Simulation summary

crystal & system & functional & remark & Gibbs energy rise at 25 °C (between the two points that set ωB97M-V's barrier) [kJ/mol] \\
\hline
TaO(OH)$_{2}$-OTaO(OH)$_{2}$ + HF$_{2}$⁻ + NH$_{4}$⁺ reaction (aqueous, Ta-O cleavage, Ta$_{2}$O$_{5}$ cluster model) & explicit solvation by 3 extra waters, 1 molar etchant in preassociated form, bond from metal to entering group formed first & B3LYP-D4/C-PCM & this method missed its lab check; rough, as its top isn't a saddle; the metal has fewer neighbors than in many solids, so may react far more easily than its film; the metal may hold too few waters; ωB97M-V's barriers on metals are below measured ones; forms with a further bridge, which can be much lower, were left out & 57.9 \\
Sn–O bond cleavage in Sn(OH)$_{3}$-OSn(OH)$_{3}$ (a cluster model of SnO$_{2}$) by Cl⁻ in aqueous solution & 1 M etchant, 3 more waters treated explicitly, bond from the metal to the incoming group forms first & B3LYP-D4/C-PCM & this method missed its lab check; the metal has fewer neighbors than in many solids, so may react far more easily than its film; the metal may hold too few waters; ωB97M-V's barriers on metals are below measured ones; forms with a further bridge, which can be much lower, were left out & 44.5 \\
breaking of the Si-O bond in a cluster model of SiO$_{2}$, SiF$_{3}$-OSi(OH)$_{3}$, on reaction with OH⁻ in the aqueous phase & 3 additional explicit H₂O, etchant at 1 mol L⁻¹, associative reaction path & B3LYP-D4/C-PCM & this method missed its lab check & 73.9 \\
aqueous cleavage of the As-O bond of As(OH)2-OAs(OH)2 (a cluster model of the native oxide of a III-V compound of As) by water & associative route in pure H₂O, 3 explicit waters in addition to the reactants & B3LYP-D4/C-PCM & this method missed its lab check & 64.0 \\
HF-induced Si–H bond breaking in the silicon model cluster Si(SiH$_{3}$)(OH)$_{2}$–H in water & 3 additional explicit H₂O, etchant at 1 mol L⁻¹, associative reaction path & B3LYP-D4/C-PCM & this method missed its lab check & 71.2 \\
H$_{3}$O⁺-mediated Ga–P bond hydrolysis in Ga(OH)$_{2}$(H$_{2}$O)–PH$_{2}$ (GaP cluster model) in aqueous solution & no further explicit waters, etchant at 1 mol/L, hydrolysis & B3LYP-D4/C-PCM & this method missed its lab check; the metal has fewer neighbors than in many solids, so may react far more easily than its film; the metal may hold too few waters; with so few waters the separated reactants lie too high, so the etchant seems too reactive; ωB97M-V's barriers on metals are below measured ones & 75.1 \\
water-induced splitting of the Si–N linkage of Si(OH)$_{3}$-NH$_{2}$ (a molecular model of silicon nitride) in aqueous media & 1 further explicit water, in pure water, associative path & B3LYP-D4/C-PCM & this method missed its lab check; ωB97M-V's Si-N barriers are far below those from measured etch rates & 70.0 \\
wet-etch step in which aqueous F⁻ together with NH$_{4}$⁺ breaks the Si-O bond of Si(OH)$_{3}$-OSi(OH)$_{3}$ (cluster model for SiO$_{2}$) & microsolvated by 3 additional H2O, c(preassociated etchant) = 1 mol/L, associative path & B3LYP-D4/C-PCM & this method missed its lab check & 49.0 \\
the aqueous cleavage of the Sc-O bond of Sc(OH)2(H2O)-OSc(OH)2(H2O) (a cluster model of Sc2O3) by OH⁻ & 3 further explicit waters, etchant at 1 mol/L, hydrolysis & B3LYP-D4/C-PCM & this method missed its lab check; the metal has fewer neighbors than in many solids, so may react far more easily than its film; the metal may hold too few waters; ωB97M-V's barriers on metals are below measured ones; forms with a further bridge, which can be much lower, were left out & 49.6 \\
wet-etch step in which the Ge-O bond of the SiGe oxide model Ge(OH)$_{2}$F-OSiH$_{3}$ is acid-hydrolyzed with aqueous H$_{3}$O⁺ & 3 additional explicit H₂O, etchant at 1 mol L⁻¹, associative reaction path & B3LYP-D4/C-PCM & this method missed its lab check; probably too high, as the hydronium must stay beside the bond & 49.2 \\
the aqueous cleavage of the Si-Ge bond of Si(SiH3)2(OH)-GeH3 (a cluster model of SiGe) by HF & 3 further explicit waters, etchant at 1 mol/L, associative path & B3LYP-D4/C-PCM & this method missed its lab check; ωB97M-V's barriers for Ge and SiGe are far above those from measured etch rates & 87.8 \\
aq. HO$_{2}$⁻ oxidation of GeH(SiH$_{3}$)(OH)-SiH$_{3}$ (Ge-Si bond, cluster model for SiGe) & 3 additional explicit water molecules, 1 M etchant, stepwise oxidation & B3LYP-D4/C-PCM & this method missed its lab check; ωB97M-V's barriers for Ge and SiGe are far above those from measured etch rates & 27.5 \\
aqueous cleavage of the Si-O bond of Si(SiH3)3-OH (a cluster model of silicon) by F⁻ & 3 additional explicit H₂O, etchant at 1 mol L⁻¹, associative reaction path & B3LYP-D4/C-PCM & this method missed its lab check & 87.2 \\
the aqueous cleavage of the Si-N bond of Si(NHSiH3)F2-NHSiH3 (a cluster model of silicon nitride) by HF2⁻ & 3 further explicit waters, etchant at 1 mol/L, associative path & B3LYP-D4/C-PCM & this method missed its lab check; ωB97M-V's Si-N barriers are far below those from measured etch rates & 34.8 \\
Si–Cl hydrolysis of SiCl$_{2}$(OH)-Cl (aqueous, HF-assisted) & 3 additional explicit H₂O, etchant at 1 mol L⁻¹, associative reaction path & B3LYP-D4/C-PCM & this method missed its lab check & 46.0 \\
the aqueous cleavage of the Si-C bond of Si(OH)3-CH2SiH3 (a cluster model of SiC or SiCO) by HF2⁻ & no further explicit waters, etchant at 1 mol/L, associative path & B3LYP-D4/C-PCM & this method missed its lab check; B3LYP-D4 and ωB97M-V disagree, so the saddle may be misplaced; with so few waters the separated reactants lie too high, so the etchant seems too reactive & 152.9 \\